Computed values

[PBEsol ΔSCF on r2SCAN+rVV10 geometries] hydroxylated monoclinic HfO2(-111) surface (2.3 terminal OH/nm², 2.3 bridging OH/nm²), C atom (in C6H14O2Ti; bonded to 3 H and C; 3.6 Å above the adsorbate-free surface's top heavy atom; one of 2 alike) of the adsorbed product of the step O-H* + O-Ti(OiPr)3* → (O)2Ti(OiPr)2* + iPrOH (earlier: Ti(OiPr)4 binds at O-H and loses OiPr as iPrOH), adsorbed at an areal density of 0.76/nm² (remark: its lab check passed, but had no case like this; the product may have lower forms): C 1s core ionization energy (relative to the vacuum level of the surface with no adsorbate, calibrated using one experimental peak) = 289.99 eV
[PBEsol ΔSCF on r2SCAN+rVV10 geometries] hydroxylated (0001)-oriented α-Al2O3 slab with 5.1 singly coordinated and 5.1 bridging OH groups per nm², C atom (bonded to H and 2 C) of intact adsorbed acetylacetone (enol), adsorbed at an areal density of 0.73/nm² (remark: a bond of the surface opens): C 1s core ionization energy (relative to the vacuum level of the surface with no adsorbate, calibrated using one experimental peak) = 290.87 eV